Simulation summary

| Crystal | System | Method | Remark | Result |
|---|---|---|---|---|
| monolayer SnS2 sliding on monolayer ZrS2 from the antiparallel AbC AcB to the antiparallel AbC BaC configuration | registry given bottom first, anions in caps, strained to a shared lattice constant a | HSE06-D3(BJ) on r²SCAN+rVV10 geometries | not checked against measurements | shift in the vacuum electrostatic potential step, Δ(V_above − V_below) -41.5 mV; half the magnitude of the change in 2D out-of-plane polarization on switching 0.184 pC/m |
| bilayer α-In2Se3 (tetrahedral sides facing each other) sliding from AcBbA BcCaB to AcBbA CaAbC stacking | under 1 GPa of vertical compressive stress, atomic planes lettered upward, capitals mark anions | HSE06-D3(BJ) on r²SCAN+rVV10 geometries | not checked against measurements; a layer's own planes slip at some shifts, so it may keep its form only by symmetry | shift in the vacuum electrostatic potential step, Δ(V_above − V_below) 0.1 mV; half the magnitude of the change in 2D out-of-plane polarization on switching 0.000 pC/m |
| bilayer of MoSSe (Se-Mo-S from the bottom) on WSe2 sliding from AbA BaB to AbA CbC stacking | registry given bottom first, anions in caps, strained to a shared lattice constant a | HSE06-D3(BJ) on r²SCAN+rVV10 geometries | not checked against measurements | shift in the vacuum electrostatic potential step, Δ(V_above − V_below) 7.9 mV; half the magnitude of the change in 2D out-of-plane polarization on switching 0.035 pC/m |
| antiparallel HfSe2 bilayer undergoing an interlayer translation from the AbC AcB to the AbC BaC registry | anion sites in capitals, lowest plane first, at a biaxial strain of -2% | LDA | not checked against measurements; rough, as the gap is nearly or fully closed | shift in the vacuum electrostatic potential step, Δ(V_above − V_below) -48.6 mV; half the magnitude of the change in 2D out-of-plane polarization on switching 0.215 pC/m; activation energy for interlayer sliding 11.70 meV per unit cell; areal sliding energy barrier 1.042 meV/Å²; maximum interlayer shear stress 256 MPa |
| antiparallel SnS2 bilayer undergoing an interlayer translation from the AbC AcB to the AbC BaC registry | under 2 GPa of vertical compressive stress, atomic planes lettered upward, capitals mark anions | HSE06-D3(BJ) on r²SCAN+rVV10 geometries | not checked against measurements | shift in the vacuum electrostatic potential step, Δ(V_above − V_below) -39.8 mV; half the magnitude of the change in 2D out-of-plane polarization on switching 0.176 pC/m |
| 0°-aligned InSe bilayer with one layer shifting laterally from AbbA BccB to AbbA CaaC registry | under 8 GPa of vertical compressive stress, atomic planes lettered upward, capitals mark anions | HSE06-D3(BJ) on r²SCAN+rVV10 geometries | not checked against measurements; rough at this method's coarser settings | shift in the vacuum electrostatic potential step, Δ(V_above − V_below) -12.2 mV; half the magnitude of the change in 2D out-of-plane polarization on switching 0.054 pC/m |
| bilayer of α-In2Se3-type Ga2Se3 (fourfold side down) sliding from AbBcA BcCaB to AbBcA CaAbC stacking | stacking sequence read from the bottom up, capital letters denote anions | optB86b-vdW | not checked against measurements; rough, as the gap is nearly or fully closed | shift in the vacuum electrostatic potential step, Δ(V_above − V_below) -5.0 mV; half the magnitude of the change in 2D out-of-plane polarization on switching 0.022 pC/m |
| antiparallel bilayer of SnS2 on H-MoTe2 sliding from AbA BaC to AbA CbA stacking | registry given bottom first, anions in caps, strained to a shared lattice constant a | optB86b-vdW | not checked against measurements; rough, as the gap is nearly or fully closed | shift in the vacuum electrostatic potential step, Δ(V_above − V_below) -15.9 mV; half the magnitude of the change in 2D out-of-plane polarization on switching 0.070 pC/m |